formula & space group & system & theory & remark & result \\
\hline
Sn2HfF8 & C2/m & sheet, 2 layers & r²SCAN+rVV10 & - & VBM depth below vacuum 6.77 eV \\
lithium nitride (LiN$_{3}$) & R$\bar{3}$m, #166 & O at the N position (1-fold site), 1 in 24 & DFT-LDA & - & cell spin magnetic moment 1 Bohr magnetons \\
Y2ScAlO6 & R-3 & (11-20) surface, 10.9 Å film & HSE06 hybrid DFT & - & theoretical smallest direct gap 5.291 eV \\
Ta3MoIr8Co4 & Cm & - & HSE06 hybrid DFT & - & formation energy -0.35 eV/atom \\
Mg-Al compound Mg$_{3}$Al$_{13}$ & Amm2, #38 & - & HSE06 hybrid DFT & - & density of electronic states g(E) within roughly 0.4 eV on either side of the Fermi level 0.311 states/eV per atom \\
V-Au compound VAu & P4/nmm, #129 & - & r2SCAN meta-GGA & - & lattice constant a 3.170 Å; c-axis lattice parameter 6.126 Å \\
UNI & - & neutral I vacancy defect in a sheet, 24-atom cell, from the pure elements & GAM & doubtful: it includes the strain energy of another functional's geometry & ΔE$_{f}$ 1.69 eV \\
Ba-Mg-Au-Ag compound BaMg$_{2}$AuAg & I4mm, #107 & Y at the Ba position, 1 in 5 & r²SCAN+SOC & doubtful: it includes the strain energy of another functional's geometry & energy of substitution 0.23 eV \\